{"formula": "UAs", "sg": "Pm-3m", "xc": "SevenNet-l3i5 (machine-learned potential)", "bulk modulus K [GPa]": 101, "lab value": "bulk modulus 121.6 GPa (8-coordinate, high-pressure phase)"}
{"formula": "LaIrSbO6", "sg": "P312, trigonal", "xc": "HSE12s", "magnetic moment per atom [Bohr magnetons per atom]": 0.11}
{"formula": "NbMnRhAl", "sg": "F-43m, cubic", "xc": "MACE-MPA-0 (machine-learned potential)", "longitudinal wave velocity of the polycrystalline aggregate [km s⁻¹]": 5.807, "polycrystalline shear wave velocity [km s⁻¹]": 2.989, "elastic-constant Debye temperature T_D [K]": 410.3}
{"formula": "LaFeGa5", "sg": "P4/mmm, tetragonal", "xc": "DFT (PBEsol)", "remark": "not the ground state; doubtful", "heat of formation [eV per atom]": -0.39}
{"formula": "Sr2Pd3CuBi4", "sg": "P-4m2, tetragonal", "xc": "MACE-MPA-0 (machine-learned potential)", "volume per atom [Å³ per atom]": 25.9}
{"formula": "Mn3Co4Ni5", "sg": "Pmm2", "xc": "PET-OMat-S (machine-learned potential)", "remark": "without LO-TO splitting", "highest phonon wavenumber at q = 0 (without LO–TO splitting) [1/cm]": 282}
{"formula": "Zr4W", "sg": "I4/m, tetragonal", "xc": "r2SCAN+SOC", "electronic density of states near the Fermi level (within about 0.2 eV) [states/eV per atom]": 1.176}
{"formula": "K2PdO2", "sg": "Cmc21, orthorhombic", "xc": "revTPSS", "calculated bandgap [eV]": 1.62}